formula & space group & system & functional & result \\
\hline
CdSnS2 & R3m & - & rev-vdW-DF2 & formation energy -0.41 eV per atom \\
Ge$_{2}$HfPt(1 0 0) surface & Pmn2$_{1}$, #31 & d$_{slab}$ = 7.6 Å & BLYP & work function 4.06 eV \\